Simulation summary

Q: What does r2SCAN+rVV10 give for Sb substituting for Cd (next to 3 S and 1 Te) in Cd2Zn4S3Te3 in P3m1 (1 in 8)?
A: The computed widest gap near the Fermi level is 0.388 eV and the computed gap between filled and empty levels is 0.388 eV.

Task: estimate the rev-vdW-DF2 result for a Se substitutional on P in InNaK2P2 in C2/c (site fraction 1/8) (remark: doubtful: the moment doesn't fit the electron count, so bands are partly filled on this k-mesh).
Answer: computed widest gap near the Fermi level 0.909 eV and computed gap between filled and empty levels 0.000 eV

Task: estimate the HSE06 result for Br substituting for O (site 1 of 2) in ScAlO3 perovskite in Pnma (1 in 24) (remark: doubtful: the cell, or its vacuum, may be too small for this result).
Answer: computed widest gap near the Fermi level 4.295 eV, computed gap between filled and empty levels 1.696 eV and largest spin moment on one atom 0.327 μB

Q: What does LDA give for a neutral interstitial Cu atom in H4MnO2Cl2 in C2/m (36-site supercell) (remark: not the ground state)?
A: The computed widest gap near the Fermi level is 1.833 eV and the computed gap between filled and empty levels is 0.000 eV.

Task: estimate the HSE06 result for a Se substitutional on O (site 7 of 9) in delta-SrSiO3 (site fraction 1/18).
Answer: computed widest gap near the Fermi level 5.488 eV and computed gap between filled and empty levels 5.488 eV

Task: estimate the GW (G0W0@r2SCAN) result for a Se substitutional on Ge in scheelite ZrGeO4 (site fraction 1/4).
Answer: computed widest gap near the Fermi level 4.358 eV and computed gap between filled and empty levels 4.358 eV

Task: estimate the LDA result for a P substitutional on N (next to 2 Al and 4 Y) in AlSc2Y3N6 in Cm (P doping level: 4.17%).
Answer: computed widest gap near the Fermi level 0.322 eV and computed gap between filled and empty levels 0.322 eV

Task: estimate the r2SCAN0 result for a neutral missing Ba atom in AgBaI3 in C2/m (30-site supercell).
Answer: computed widest gap near the Fermi level 3.151 eV, computed gap between filled and empty levels 0.402 eV, net spin moment of the cell 0.000 μB and largest spin moment on one atom 0.317 μB